DFT results

[r2SCAN] Zn₅Se₄S (P3m1) (remark: signs depend on the cell's orientation): second-harmonic coefficient (d33) = -21.6 pm/V, second-harmonic coefficient (d31) = 8.08 pm/V, second-harmonic coefficient (d22) = -0.64 pm/V
[r2SCAN] CaAl₂Si₆O₁₆ (P1) (remark: signs depend on the cell's orientation): second-harmonic coefficient (d12) = -0.04 pm/V, second-harmonic coefficient (d33) = 0.01 pm/V, second-harmonic coefficient (d32) = 0.01 pm/V, second-harmonic coefficient (d14) = 0.00 pm/V